Computed values

## cleavage of the Si–N bond of the silicon nitride cluster model Si(OH)3-NHSi(OH)3 by H3PO4 in aqueous solution, 3 extra explicit H2O, [etchant] = 1 M, associative pathway
ωB97M-V/C-PCM//B3LYP-D4 results
remark: this method missed its lab check; the change with temperature is unreliable; ωB97M-V's Si-N barriers are far below those from measured etch rates
log10(k<sub>Eyring</sub>/s⁻¹) per bond at 80 °C with 1 mol/L etchant: 6.0
log10(k<sub>Eyring</sub>/s⁻¹) per bond at 160 °C with 1 mol/L etchant: 4.9

## reaction in which H<sub>2</sub>SO<sub>5</sub> in water oxidizes the silicon–germanium bond of the SiGe model cluster SiH<sub>2</sub>(OH)-GeH<sub>3</sub>, 1 mol dm⁻³ preassociated etchant, 3 further water molecules treated explicitly, oxidation in more than one elementary step
ωB97M-V/C-PCM//B3LYP-D4 results
remark: this method missed its lab check; the change with temperature is unreliable; a lower path may exist; ωB97M-V's barriers for Ge and SiGe are far above those from measured etch rates
lg(k/s⁻¹) per bond from Eyring theory at 80 °C and c(preassociated etchant) = 1 mol/L: -3.6
lg(k/s⁻¹) per bond from Eyring theory at 130 °C and c(preassociated etchant) = 1 mol/L: -2.7

## Ge–O bond cleavage in Ge(OH)-OGeOH (a cluster model of GeO) by HCl in aqueous solution, 3 additional explicit water molecules, 1 M preassociated etchant, associative pathway
LC-ωPBE-D3(BJ)/SMD//B3LYP-D4 results
remark: this method missed its lab check; the change with temperature is unreliable
lg(k/s⁻¹) per bond from Eyring theory at 80 °C and c(preassociated etchant) = 1 mol/L: 8.9

## the aqueous cleavage of the In-P bond of InCl2(H2O)-PH2 (a cluster model of InP) by HF, 3 further explicit waters, etchant at 1 mol/L, a path on which the metal first binds the new group
PBE0-D3(BJ)/SMD//B3LYP-D4 results
remark: this method missed its lab check; the change with temperature is unreliable; the metal has fewer neighbors than in many solids, so may react far more easily than its film; the metal may hold too few waters; ωB97M-V's barriers on metals are below measured ones
log10(k<sub>Eyring</sub>/s⁻¹) per bond at 80 °C with 1 mol/L etchant: 2.0

## the aqueous cleavage of the Si-Ge bond of Si(OH)2F-GeH3 (a cluster model of SiGe) by OH⁻, 3 further explicit waters, etchant at 1 mol/L, associative path
PBE0-D3(BJ)/SMD//B3LYP-D4 results
remark: this method missed its lab check; the change with temperature is unreliable; ωB97M-V's barriers for Ge and SiGe are far above those from measured etch rates
log10(k<sub>Eyring</sub>/s⁻¹) per bond at 80 °C with 1 mol/L etchant: 4.7

## the aqueous cleavage of the Ti-O bond of Ti(OH)3-OTi(OH)3 (a cluster model of TiO2) by HF with H3O⁺, 3 further explicit waters, etchant at 1 mol/L, its parts already together, a path on which the metal first binds the new group
LC-ωPBE-D3(BJ)/SMD//B3LYP-D4 results
remark: this method missed its lab check; the change with temperature is unreliable; rough, as its top isn't a saddle; the metal has fewer neighbors than in many solids, so may react far more easily than its film; the metal may hold too few waters; ωB97M-V's barriers on metals are below measured ones; forms with a further bridge, which can be much lower, were left out
lg(k/s⁻¹) per bond from Eyring theory at 80 °C and c(preassociated etchant) = 1 mol/L: 6.5

## the aqueous cleavage of the Zr-N bond of Zr(OH)3-NH2 (a cluster model of the oxidised surface of a nitride of Zr) by HCl, 3 further explicit waters, etchant at 1 mol/L, its parts already together, a path on which the metal first binds the new group
LC-ωPBE-D3(BJ)/SMD//B3LYP-D4 results
remark: this method missed its lab check; the metal has fewer neighbors than in many solids, so may react far more easily than its film; the metal may hold too few waters; ωB97M-V's barriers on metals are below measured ones
lg(k/s⁻¹) per bond from Eyring theory at 25 °C and c(preassociated etchant) = 1 mol/L: 3.3

## Si etch reaction in which OH⁻(aq) accompanied by N(CH<sub>3</sub>)<sub>4</sub>⁺(aq) cleaves the Si-Si bond of the model cluster SiH(SiH<sub>3</sub>)F-SiH<sub>3</sub>, 3 additional explicit water molecules, 1 M preassociated etchant, associative pathway
r²SCAN-D4/SMD//B3LYP-D4 results
remark: this method missed its lab check; the change with temperature is unreliable
lg(k/s⁻¹) per bond from Eyring theory at 80 °C and c(preassociated etchant) = 1 mol/L: 7.1